r2SCAN+rVV10 gives tetragonal Fe2As (P4/nmm) a volumetric mass density of 7.49 g/cc, a cohesive energy of 4.35 eV atom⁻¹ and a density of states at the Fermi level of 0.444 per eV per atom.
r2SCAN+U predicts that tetragonal Na2Cr3Si2O8 (P4) has a volumetric mass density of 3.49 g/cc and a signed distance to the hull of all other phases (positive above) of 303 meV atom⁻¹.
r2SCAN predicts that triclinic ordered Na0.5Li0.5AsS2 (P1) has a formation energy of -0.70 eV atom⁻¹.
a learned potential, harmonic, on a structure that the potential relaxed and DFT didn't gives monoclinic CsSr2ReO6 (P2_1/m) a minimum optical mode frequency at Γ from a machine-learning force field (MLFF, imaginary modes negative) of -62 1/cm, a maximum phonon frequency at Γ from a machine-learned interatomic potential (no NAC) of 850 1/cm, a lowest cell-doubling zone-boundary phonon frequency (MLIP, imaginary modes shown as negative) of -58 1/cm, a MLIP minimum phonon frequency ω_min (negative if imaginary, otherwise 0) of -62 1/cm and a highest phonon frequency from a machine-learned interatomic potential of 850 1/cm.
r2SCAN+U gives CoMnO3(OH) (Pm) a magnetic moment per atom of 0.00 μ_B/atom.
HSE06 predicts that hexagonal Ba5Re3O15Cl (P6_3cm) has a calculated minimum direct band gap of 4.24 eV, a volumetric mass density of 6.14 g/cc and a signed distance to the hull of all other phases (positive above) of -82 meV atom⁻¹.
r2SCAN+rVV10 gives Ir3SbS4 (C2) a magnetic moment per atom of 0.00 μ_B/atom.
r2SCAN predicts that rhombohedral LuInN2 (R-3m) has a magnetic moment per atom of 0.00 μ_B/atom.
r2SCAN+rVV10 predicts that monoclinic Nd2TiNb2O10 (P2_1/c) has a volumetric mass density of 6.75 g/cc and a signed distance to the hull of all other phases (positive above) of 72 meV atom⁻¹.
PBE predicts that Re2B2P (P63/mmc) has a formation energy of -0.30 eV atom⁻¹.
r2SCAN gives TiPt (Cmcm) (no spin) a formation energy of -1.00 eV atom⁻¹.
r2SCAN+rVV10 predicts that monoclinic K2Y4Cu4Se9 (C2/m) has a formation energy of -1.51 eV atom⁻¹.